{"formula": "orthorhombic strontium titanium oxide (SrTi2O5)", "sg": "Pnma, #62", "case": "gap: own, wavelength: 589, thickness: 500", "xc": "r2SCAN with independent particles and r2SCANh's gap, at 589 nm", "refractive index at 589 nm, if that lies below the direct gap": 2.10, "birefringence at 589 nm, if that lies below the direct gap": 0.096}
{"formula": "monoclinic Sc3AsS2", "sg": "C2/m, #12", "xc": "DFT (r2SCAN)", "energy of formation [eV/atom]": -1.96}